* Pd3 Se2 (space group No. 155): DFT-r2SCAN bulk resistivity at room temperature 26.1 μΩ·cm
* ordered Ba0.25Ca0.75O (space group No. 65): SevenNet-l3i5+D3(BJ) (machine-learned potential) ΔEf -2.87 eV per atom
* open-framework Si (Si24) (space group Cmcm), -0.5% biaxial strain in the (010) plane: DFT-r2SCAN minimum optical phonon frequency ω_min at the Γ point (imaginary modes negative) 57.43 cm^-1
* Al3 Co1 Si2 Y3 (space group No. 189): DFT-PBEsol atomic volume 18.3 Å³/atom
* Br1 H2 I3 Tl2 (space group No. 42), biaxially strained by +0.5% in the (001) plane: DFT-HSE06 d_max from H to its first coordination shell 1.903 Å
* Au1 Ca2 Pd1 (space group No. 225), biaxially strained by +1% in the (110) plane: DFT-r2SCAN crystallographic density Dx 6.991 g/cm^3, average nearest-neighbour interatomic distance 3.072 Å, shortest Ca–X distance (X in the first shell) 3.071 Å, d_max from Ca to its first coordination shell 3.115 Å, lattice strain perpendicular to the (110) planes -0.898 %
* As1 Na4 P1 Zn1 (space group No. 160): DFT-PBEsol ΔEf -0.37 eV per atom
* Cd1 S7 Zn6 (space group No. 160): PBE0 minimum optical phonon frequency ω_min at the Γ point (imaginary modes negative) 32.91 cm^-1
* Hf1 Pt1 Se6 Ti1 (space group No. 156): DFT-r2SCAN (remark: doubtful: so small a gap may close between the k-points) calculated bandgap 0.02 eV
* LaAsO3 (space group R3m): r2SCAN+D3(BJ)-ATM minimum optical phonon frequency ω_min at the Γ point (imaginary modes negative) 120.3 cm^-1, relative permittivity εr (electronic contribution, averaged over directions) 3.311, orientationally averaged refractive index in the long-wavelength limit 1.819, optical anisotropy Δn (ne − no) -0.082
* C1 Ca2 La4 N1 Sn2 (space group No. 139): DFT-r2SCAN lattice parameter a 7.300 Å, lattice parameter c 9.979 Å, crystallographic density Dx 5.616 g/cm^3, average nearest-neighbour interatomic distance 2.743 Å
* Br1 Cl5 Sr3 (space group No. 38), in the Ba3BrCl5 lattice: DFT-HSE06 calculated minimum direct energy gap 5.879 eV
* MgTiF6 (magnesium hexafluorotitanate) (space group No. 225): MGGAC (remark: doubtful) electron band mass 6.47 m_0
* RbInAsH (space group P3m1): DFT-PBEsol (remark: doubtful) relative permittivity εr (electronic contribution, averaged over directions) 8.802, orientationally averaged refractive index in the long-wavelength limit 2.967
* In2Al3P5 (space group I-4m2): DFT-PBEsol transverse acoustic velocity vT in polycrystalline form 3.368 km/s, Debye temperature (elastic) 397.3 K
* ordered In0.5Al0.5N (space group No. 156), 6 GPa: PET-OMAD-S (machine-learned potential) directionally averaged lattice thermal conductivity κL at 300 K 87.88 W/mK, κL (⊥ c, 300 K) 100.6 W/mK, lattice contribution to the c-axis thermal conductivity at 300 K 62.47 W/mK, mean phonon thermal conductivity κph at 300 K, excluding phonon-isotope scattering 88.84 W/mK
* ordered Si1.5Ge0.5C3 (space group No. 8), biaxially strained by -1.5% in the (100) plane: PET-MAD-S 1.6 (machine-learned potential) atomic volume 9.8 Å³/atom
* ordered Cd0.2Hg0.8Se0.6Te0.4 (space group No. 44), biaxially strained by -0.8% in the (001) plane: PET-OMat-S (machine-learned potential) minimum optical phonon frequency ω_min at the Γ point (imaginary modes negative) 18.30 cm^-1
* TiSiC2 (space group P3m1), at 12 GPa: DFT-HSE06 calculated bandgap 1.64 eV
* Ga5 Ti3 (space group No. 47): DFT (LDA) atomic volume 14.7 Å³/atom
* Ga1 La3 Mg2 (space group No. 65): DFT-PBEsol minimum optical phonon frequency ω_min at the Γ point (imaginary modes negative) 17.75 cm^-1, λe-ph 0.839, electron MFP at 300 K 1.787 nm
* CdSnN2 (cadmium tin nitride) (space group No. 122): RPA@r2SCAN ΔEf 0.15 eV per atom
* BaGe2 (barium digermanide) (space group No. 141), in the BaSi2 lattice: DFT-r2SCAN (remark: doubtful) polarization-averaged intraband plasma energy 2.933 eV, unscreened plasma energy in the basal plane 3.187 eV, c-axis unscreened plasma energy 2.344 eV
* ZnCd2Ge3As6 (space group C2): vdW-DF-cx density of states within about 0.4 eV of the Fermi energy 0.187 states/eV per atom
* Cd1 Zn1 Zr1 (space group No. 129): r2SCAN+SOC atomic volume 19.4 Å³/atom
* As2 Fe3 (space group No. 164): DFT-HSE06 (remark: doubtful: the cell isn't fully relaxed) calculated bandgap 0.00 eV
* TaTi3C2 (space group Pm): DFT-r2SCAN crystallographic density Dx 7.229 g/cm^3, average nearest-neighbour interatomic distance 2.109 Å, lattice parameter a 5.149 Å, lattice constant b 3.094 Å, lattice parameter c 5.351 Å, conventional-cell β 110.1 deg
* As1 Ge1 Ni2 Y1 (space group No. 107): DFT-HSE06 density of states within about 0.2 eV of the Fermi energy 0.325 states/eV per atom
* D022 VNi3 (space group I4/mmm): DFT-PBEsol bulk resistivity × MFP, basal plane 11.96 10⁻¹⁶ Ω m², ρλ along the c-axis 11.33 10⁻¹⁶ Ω m²
* Au1 Cu1 Mg1 Sc1 (space group No. 216): DFT-HSE06 calculated bandgap 0.00 eV
* SrMg2Hf2O7 (space group I4/mmm): r2SCAN+D3(BJ) (remark: doubtful: it includes the strain energy of another functional's geometry) ΔEf -3.43 eV per atom
* Bi1 I1 O2 Zn1 (space group No. 107): r2SCAN+D4 ΔEf -1.24 eV per atom